First-principles data

With r²SCAN+rVV10, we obtain for corundum-type V₂O₃ (space group R-3c, rhombohedral) (+0.8% [0001] uniaxial strain) a magnetic moment of 0.80 μB per atom.

With r²SCAN, we obtain for NbVFe (space group Imma, orthorhombic) (+2.4% equibiaxial strain in (010)) (remark: doubtful) a magnetic moment of 0.48 μB per atom.

Calculations on Ru3NbN4 (space group Pm-3m) with LDA (remark: doubtful) yield a magnetic moment of 0.00 μB per atom.

Calculations on Cs2SrMnI2Br4 (space group I4/mmm) with LDA+U yield a magnetic moment of 0.50 μB per atom.